Calculated properties

At the PET-MAD-S 1.6 (machine-learned potential) level, TaSi₄C₅ (space group Imm2) shows a heat of formation of -0.17 eV/atom.
According to r2SCAN, ZrSiC₂ (space group P6₃mc) has a heat of formation of -0.14 eV/atom.